Simulation summary

Crystal	Case	Method	Remark	Result
O vacancy with added 2 Cl near the interface of SiO2 on Si(001) (model 2)	in the silicon, 0.8 Å away from interface 1	DFT-r2SCAN	one site in one model; one charge is only metastable; the same calculation in HSE06 missed its lab check	defect level (+2/+1) above EV of silicon -0.17 eV
interstitial H near the interface of ZrO2/SiO2 on Si(001)	2.1 Å into the amorphous SiO2 from interface 2, the first interface of SiO2 with ZrO2, bonded to 1 O at charge +1, bonded to 1 Zr at charge -1	TASK	one site in one model; the same calculation in HSE06 missed its lab check	defect level (+1/-1) above EV of silicon 0.07 eV
interstitial hydrogen near the interface between Si3N4 and Si(001)	within amorphous Si3N4, 0.4 Å off interface 1, attached to 1 N in charge state q = +1, to 1 Si in charge state q = -1	DFT-r2SCAN	one site in one model; its depth differs with its charge; the same calculation in HSE06 missed its lab check	defect level (+1/-1) above EV of silicon 0.70 eV
As-substituted Si dangling-bond site (two Si and one O back-bonds) near the Al2O3/Si(001) interface	depth 0.6 Å in the Si, lower (001) face against Al2O3, interface 2	HISS	one site in one model; the same calculation in HSE06 missed its lab check	defect level (0/-1) above EV of silicon 0.10 eV; defect level (-1/-2) above EV of silicon 1.30 eV
interstitial oxygen near the interface between HfSiO4 and Si(001)	7.1 Å into the amorphous HfSiO4 from interface 2, the lower (001) face of Si against HfSiO4, bonded to 1 Hf + 1 O at charge 0, bonded to 1 Hf + 1 Si at charge -2	TASK	one site in one model; one charge is only metastable; the same calculation in HSE06 missed its lab check	defect level (0/-2) above EV of silicon -2.16 eV
O vacancy near the interface in Al2O3/SiO2/Si(001)	bottom Si(001)/a-SiO2 interface #4, 2.6 Å into the a-SiO2, site bonded to 2 Si	DFT-r2SCAN	one site in one model; a metastable level in HSE06; the defect moves or rebonds away from this site; the same calculation in HSE06 missed its lab check	defect level (+2/+1) above EV of silicon 0.17 eV
O vacancy near the interface in Hf0.5Zr0.5O2/SiO2/Si(001)	0.6 Å into the amorphous SiO2 from interface 2, the first interface of SiO2 with Hf0.5Zr0.5O2, at a site bonded to 2 Si	TASK	one site in one model; one charge is only metastable; the carrier is trapped on other atoms nearby; not converged with the cell's size; the same calculation in HSE06 missed its lab check	defect level (+1/0) above EV of silicon -1.40 eV
silicon vacancy (V_Si) in the vicinity of the Si(001)-HfO2 interface	3.0 Å into the Si from interface 2, the lower (001) face of Si against HfO2, at a site bonded to 4 Si	TASK	one site in one model; one charge is only metastable; a nearby site is lower; a lower state of another sort isn't counted; not converged with the cell's size; a broken-symmetry spin state; the same calculation in HSE06 missed its lab check	defect level (+1/0) above EV of silicon -0.09 eV
N vacancy close to the Si(001)/Si2N2O interface	interface 1, depth 4.3 Å into a-Si2N2O, 3 silicon neighbors	DFT-r2SCAN	one site in one model; one charge is only metastable; the same calculation in HSE06 missed its lab check	defect level (+1/0) above EV of silicon -0.02 eV; defect level (0/-1) above EV of silicon 0.82 eV